crystal	theory	remark	forward barrier Ea,fwd, referenced to the adsorbed reactant [eV]	transition-state level on the energy profile, with the gas-phase reactant as zero [eV]
AlCl* dissociation to Al* and Cl* on the Co(0001) surface	optB88-vdW//rev-vdW-DF2	the same calculation in rev-vdW-DF2 missed its lab check	0.72	-1.89